DFT results

a-LaAlO3, reaction La-O + H2 → La-H + H-O of one molecule with one La-O bond, one scissile bond of 2.22 Å chosen for a low-energy product, 6 O around the attacked La, 3 La around the leaving O at 118° and 127° to the scissile bond | r2SCAN+rVV10 (remark: a learned potential made the glass; the attacked bond doesn't fully break) | zero-point correction to ETS, with the free gas and the empty glass as reference 0.10 eV | zero-point energy correction to the reaction energy (relative to the free gas and the empty glass) 0.19 eV
TS of the protolysis SnH2Cl2(g) + H2(g) → SnH3Cl(g) + HCl(g), along the singlet reaction coordinate | ωB97X-D3(BJ) | H-Cl distance (forming bond) 1.67 Å | MBO of the forming H–Cl bond 0.34
AlSc (Pm-3m), suspended (100)-oriented film, 1.18 nm in thickness,, 7 atomic layers thick, Al-terminated top and bottom, current in the [011] direction at 300 K | r²SCAN (remark: not checked against measurements) | ballistic electrical conductance per unit transverse length 5.99 G₀/nm | ballistic conductance per unit cross-sectional area 0.393 ×10¹⁵ S/m² | ballistic G/A as a fraction of the bulk value 1.02 | electrical conductivity normalized to the bulk value for the same constant relaxation time 1.05
aluminium nitride, Zn_Al–Ti_Al center, charge +1, spin 1/2, about Cs symmetry, nucleus: N with 4 Al at 1.89 to 1.90 Å, 2.93 Å from the atom with the most spin, mean of 2 alike | HSE06 | spin-up minus spin-down p occupation in the atom's PAW sphere 0.032 electrons